Computed values

formula; system; method; shortest C-Ir distance (adsorbate C, surface Ir) [Å]; d_max(C-C) within the adsorbate [Å]
tailed-C7 adsorbed on Ir(211); tailed-C7: a ring of six bare carbon atoms with a seventh on it; rev-vdW-DF2; 1.93; 1.45